Formula	Space group	Method	Surface energy [J/m2]
HfRuGe (21-31)	No. 189	r²SCAN	2.15